{"formula": "InGaAlP3", "sg": "P3m1", "case": "(11-20) surface, 4.0 Å film", "xc": "HSE06@PBE", "theoretical energy gap [eV]": 2.75}
{"formula": "lautite (CuAsS)", "sg": "Pnma", "case": "neutral Cu-on-As antisite, 24-atom cell", "xc": "LDA", "mean density of states in a window of roughly ±0.4 eV centred on E_F [states/eV per atom]": 0.275}